We ran DD-r2SCAN on the complex formed by a Zr-for-Si substitution and a S-for-O substitution in alpha-quartz SiO2 (space group P3221) (net spin 1 μB at charge +1 and 0 μB at charge 0) (remark: it has rearranged away from the named sites; such values missed their lab check) and found that its energy released on relaxing charge state +1 from the equilibrium geometry of charge state 0 to its own is 1.68 eV and its energy released on relaxing charge state 0 from the equilibrium geometry of charge state +1 to its own is 1.58 eV.
We ran HISS on a Sr-for-Hf substitution in ordered Hf0.5Zr0.5O2 (space group Pc) (net spin 2 μB at charge +2 and 1 μB at charge +1) (remark: the same atoms are lower as another defect; such values missed their lab check) and found that its energy released on relaxing charge state +2 from the equilibrium geometry of charge state +1 to its own is 1.34 eV, its SHR in charge state +2, from the geometry of charge state +1 is 42, its effective vibrational quantum ħΩ at charge +2 along the generalized coordinate Q between charge states +2 and +1 is 27 meV, its energy released on relaxing charge state +1 from the equilibrium geometry of charge state +2 to its own is 1.52 eV, its SHR in charge state +1, from the geometry of charge state +2 is 46 and its effective vibrational quantum ħΩ at charge +1 along the generalized coordinate Q between charge states +2 and +1 is 29 meV.
When a substitutional Se impurity in C (space group Fd-3m) (net spin 1 μB at charge -1 and 0 μB at charge -2, in a metastable form at charge -1) is calculated with DD-r2SCAN (remark: such values missed their lab check), the energy released on relaxing charge state -1 from the equilibrium geometry of charge state -2 to its own is 0.62 eV, the SHR in charge state -1, from the geometry of charge state -2 is 11, the effective vibrational quantum ħΩ at charge -1 along the generalized coordinate Q between charge states -1 and -2 is 57 meV, the energy released on relaxing charge state -2 from the equilibrium geometry of charge state -1 to its own is 0.70 eV, the SHR in charge state -2, from the geometry of charge state -1 is 13 and the effective vibrational quantum ħΩ at charge -2 along the generalized coordinate Q between charge states -1 and -2 is 55 meV.
We ran DD-r2SCAN on the complex formed by a missing N atom and a Fe-for-Ga substitution in GaN (net spin 5 μB at charge +3 and 4 μB at charge +2, in a metastable form at charge +3) (remark: such values missed their lab check) and found that its energy released on relaxing charge state +3 from the equilibrium geometry of charge state +2 to its own is 0.45 eV, its SHR in charge state +3, from the geometry of charge state +2 is 14, its effective vibrational quantum ħΩ at charge +3 along the generalized coordinate Q between charge states +3 and +2 is 25 meV, its energy released on relaxing charge state +2 from the equilibrium geometry of charge state +3 to its own is 0.44 eV, its SHR in charge state +2, from the geometry of charge state +3 is 14 and its effective vibrational quantum ħΩ at charge +2 along the generalized coordinate Q between charge states +3 and +2 is 25 meV.
We ran HSE06 on Pd on Al's site in wurtzite AlN (space group P63mc) (net spin 2 μB at charge -1 and 1 μB at charge -2) (remark: such values missed their lab check) and found that its energy released on relaxing charge state -1 from the equilibrium geometry of charge state -2 to its own is 0.65 eV, its SHR in charge state -1, from the geometry of charge state -2 is 12, its effective vibrational quantum ħΩ at charge -1 along the generalized coordinate Q between charge states -1 and -2 is 45 meV, its energy released on relaxing charge state -2 from the equilibrium geometry of charge state -1 to its own is 0.63 eV, its SHR in charge state -2, from the geometry of charge state -1 is 12 and its effective vibrational quantum ħΩ at charge -2 along the generalized coordinate Q between charge states -1 and -2 is 41 meV.
We ran HSE06 on a missing N atom in h-BN (space group P63/mmc) (net spin 1 μB at charge 0 and 0 μB at charge -1) (remark: such values missed their lab check) and found that its energy released on relaxing charge state 0 from the equilibrium geometry of charge state -1 to its own is 0.77 eV, its SHR in charge state 0, from the geometry of charge state -1 is 17, its effective vibrational quantum ħΩ at charge 0 along the generalized coordinate Q between charge states 0 and -1 is 40 meV, its energy released on relaxing charge state -1 from the equilibrium geometry of charge state 0 to its own is 0.60 eV, its SHR in charge state -1, from the geometry of charge state 0 is 13 and its effective vibrational quantum ħΩ at charge -1 along the generalized coordinate Q between charge states 0 and -1 is 39 meV.
When the complex formed by a substitutional S impurity and a substitutional Pt impurity in Si (net spin 0 μB at charge +2 and 1 μB at charge +1) is calculated with HISS (remark: such values missed their lab check), the energy released on relaxing charge state +2 from the equilibrium geometry of charge state +1 to its own is 0.14 eV, the SHR in charge state +2, from the geometry of charge state +1 is 6.3, the effective vibrational quantum ħΩ at charge +2 along the generalized coordinate Q between charge states +2 and +1 is 23 meV, the energy released on relaxing charge state +1 from the equilibrium geometry of charge state +2 to its own is 0.14 eV, the SHR in charge state +1, from the geometry of charge state +2 is 6.1 and the effective vibrational quantum ħΩ at charge +1 along the generalized coordinate Q between charge states +2 and +1 is 22 meV.
We ran DD-r2SCAN on an oxygen–hafnium divacancy in monoclinic HfO2 (on the O site with 3 Hf neighbours at a mean 2.08 Å, net spin 1 μB at charge -1 and 0 μB at charge -2) (remark: one charge is never the lowest (negative U); such values missed their lab check) and found that its energy released on relaxing charge state -1 from the equilibrium geometry of charge state -2 to its own is 1.47 eV, its SHR in charge state -1, from the geometry of charge state -2 is 43, its effective vibrational quantum ħΩ at charge -1 along the generalized coordinate Q between charge states -1 and -2 is 30 meV, its energy released on relaxing charge state -2 from the equilibrium geometry of charge state -1 to its own is 1.72 eV, its SHR in charge state -2, from the geometry of charge state -1 is 47 and its effective vibrational quantum ħΩ at charge -2 along the generalized coordinate Q between charge states -1 and -2 is 33 meV.
We ran HSE06 on the complex formed by a missing O atom and a C-for-O substitution in monoclinic Ga2O3 (on the O site with 4 Ga neighbours at a mean 2.01 Å and the O site with 3 Ga neighbours at a mean 1.87 Å, net spin 1 μB at charge +3 and 0 μB at charge +2) (remark: one charge is never the lowest (negative U); the pair isn't bound at some charges; such values missed their lab check) and found that its energy released on relaxing charge state +3 from the equilibrium geometry of charge state +2 to its own is 1.17 eV, its SHR in charge state +3, from the geometry of charge state +2 is 29, its effective vibrational quantum ħΩ at charge +3 along the generalized coordinate Q between charge states +3 and +2 is 34 meV, its energy released on relaxing charge state +2 from the equilibrium geometry of charge state +3 to its own is 1.27 eV, its SHR in charge state +2, from the geometry of charge state +3 is 30 and its effective vibrational quantum ħΩ at charge +2 along the generalized coordinate Q between charge states +3 and +2 is 38 meV.
When Ge on Si's site next to Mg on Si's site in 4H-SiC (space group P63mc) (on the hexagonal site of Si and the quasi-cubic site of Si, net spin 2 μB at charge 0 and 1 μB at charge -1) is calculated with HSE06 (remark: the pair isn't bound at some charges; such values missed their lab check), the energy released on relaxing charge state 0 from the equilibrium geometry of charge state -1 to its own is 0.29 eV, the SHR in charge state 0, from the geometry of charge state -1 is 4.1, the effective vibrational quantum ħΩ at charge 0 along the generalized coordinate Q between charge states 0 and -1 is 60 meV, the energy released on relaxing charge state -1 from the equilibrium geometry of charge state 0 to its own is 0.32 eV, the SHR in charge state -1, from the geometry of charge state 0 is 4.2 and the effective vibrational quantum ħΩ at charge -1 along the generalized coordinate Q between charge states 0 and -1 is 66 meV.
We ran HISS on the complex formed by a missing O atom and a Ga-for-Al substitution in α-Al2O3 (net spin 1 μB at charge -1 and 0 μB at charge -2) (remark: such values missed their lab check) and found that its energy released on relaxing charge state -1 from the equilibrium geometry of charge state -2 to its own is 1.59 eV, its SHR in charge state -1, from the geometry of charge state -2 is 45, its effective vibrational quantum ħΩ at charge -1 along the generalized coordinate Q between charge states -1 and -2 is 29 meV, its energy released on relaxing charge state -2 from the equilibrium geometry of charge state -1 to its own is 1.59 eV, its SHR in charge state -2, from the geometry of charge state -1 is 44 and its effective vibrational quantum ħΩ at charge -2 along the generalized coordinate Q between charge states -1 and -2 is 30 meV.
We ran HISS on Re on Sn's site in rutile SnO2 (space group P42/mnm) (net spin 2 μB at charge +1 and 3 μB at charge 0) (remark: such values missed their lab check) and found that its energy released on relaxing charge state +1 from the equilibrium geometry of charge state 0 to its own is 0.99 eV, its SHR in charge state +1, from the geometry of charge state 0 is 16, its effective vibrational quantum ħΩ at charge +1 along the generalized coordinate Q between charge states +1 and 0 is 59 meV, its energy released on relaxing charge state 0 from the equilibrium geometry of charge state +1 to its own is 1.03 eV, its SHR in charge state 0, from the geometry of charge state +1 is 17 and its effective vibrational quantum ħΩ at charge 0 along the generalized coordinate Q between charge states +1 and 0 is 57 meV.
We ran r²SCAN on the complex formed by a missing Zn atom and a Sn-for-Ga substitution in InGaZnO4 (space group P2/m) (with its cations ordered, net spin 1 μB at charge 0 and 0 μB at charge -1) (remark: one charge is never the lowest (negative U); from an extrapolated curve; such values missed their lab check) and found that its energy released on relaxing charge state 0 from the equilibrium geometry of charge state -1 to its own is 0.37 eV and its SHR in charge state 0, from the geometry of charge state -1 is 7.2.